[r²SCAN] Cd1 Np1 O6 V1 in C2/c: electron mass (at 23° from a) = 1.2 m_e, electron mass (along [101]) = 1.9 m_e, electron mass (along b) = 3.2 m_e
[r²SCAN] Be13 Ce1 in Fm-3c: permittivity at 633 nm (ε1) = 2.8, permittivity at 633 nm (ε2) = 16